Simulation summary

Within SevenNet-l3i5 (machine-learned potential), orthorhombic Nb5Cr (Cmmm, #65) (-3.6% biaxial strain in the (010) plane) (remark: without LO-TO splitting) is found to have a highest Γ-point phonon frequency of 225 cm^-1.

Within MACE-MPA-0 (machine-learned potential), monoclinic Zr2NiSi (P21/m, #11) is found to have a B0 of 125 GPa.

tetragonal FeCo2Pt (P4/mmm, #123) was studied in DFT (PBEsol), where its atomic volume equals 12 Å³/atom.

Within DFT (r2SCAN), FeNbF6 (Fm-3m) (-0.5% biaxial strain in the (001) plane) (remark: doubtful: the run may have ended in a false, metastable or unconverged electronic or spin state) is found to have a lowest q = 0 optical phonon frequency ν_opt (minus sign if imaginary) of -326.3 cm^-1.

GaAlSb2 (P21/m) was studied in DFT (r2SCAN), where its hole effective mass (harmonic mean over directions) equals 0.200 mₑ.

orthorhombic Fe3PtPd2 (Cmmm, #65) was studied in DFT (PBEsol), where its length of lattice vector a equals 3.786 Å, its cell parameter along the b axis equals 11.34 Å, its unit-cell edge length c equals 3.707 Å, its density equals 12.00 g cm⁻³ and its mean nearest-neighbor separation equals 2.644 Å.

Ga2SiSe (I-42d) (-0.5% biaxial strain in the (100) plane) was studied in PBEsol+D3, where its strain energy equals 0.332 meV per atom and its mean biaxial stress (tension positive) equals -0.467 GPa.

CoPt5Fe2 (I4/mmm) was studied in DFT (PBEsol) (remark: without LO-TO splitting), where its highest Γ-point phonon frequency equals 237 cm^-1.

In experiments on unstrained Cu2HgGeS4 (high-temperature orthorhombic, Pmn21), the band gap is 1.6 eV. stannite-type Cu2HgGeS4 (+3.38% shear strain between [001] and [110]) was studied in HSE12s+SOC, where its theoretical minimum direct energy gap equals 1.422 eV, its strain energy equals 2.901 meV per atom and its shearing stress (τ) equals 1.360 GPa.

Within AM05, RbNa2CuO2 (I4/mmm) is found to have an atomic volume of 17 Å³/atom.

triclinic AgTlSnClF5 (P1, #1) was studied in LAK (remark: doubtful: it includes the strain energy of another functional's geometry), where its enthalpy of formation equals -2.2 eV per atom.

BN (P-6m2) was studied in rev-vdW-DF2, where its ΔE relative to P63/mmc equals -0.44 meV per atom.